Calculated properties

| Formula | Method | Remark | Electron barrier [eV] | Hole barrier [eV] |
|---|---|---|---|---|
| Pm3̄m NdB₆ (111) contact on P4/nmm LaOF (100) | r2SCAN+rVV10 with HSE06 band edges | this method failed a lab check: a barrier's change between two metals on one substrate; 4f levels left out | 2.72 | 3.67 |